Computed values

crystal  system  functional  remark  ¹⁷O quadrupolar coupling constant C_Q [MHz]
low-density a-InGaZnO₄ model with ρ = 4.75 g·cm⁻³  O atom (bonded to 1 In and 2 Ga; 3.77 Å from the defect) at interstitial H (charge +1; as a hydroxyl; nearest metals Zn at 2.4 Å, In at 2.5 Å, Zn at 2.6 Å, Ga at 3.3 Å and Ga at 3.7 Å)  HSE06 on r2SCAN geometries  such values missed their lab check; a learned potential made the glass  6.11